Task: estimate the PET-OMat-S (machine-learned potential) result for a Mg-for-Zn substitution (4-fold site) in Zn4Th [I4/mmm] (1 in 20).
Answer: substitution energy 0.40 eV

Q: What does MACE-MPA-0 (machine-learned potential) give for a Sr-for-Sc substitution in delafossite CuScO2 [R-3m] (1 in 7)?
A: The substitution energy is 3.04 eV.